WC-type niobium mononitride (11-20) (5.9 Å thick film) was studied in PBEsol, where its average nearest-neighbor distance ⟨dNN⟩ equals 2.103 Å, its vertical distance between the film's topmost and bottommost nuclei equals 4.198 Å and its minimum distance between any two atoms equals 2.045 Å.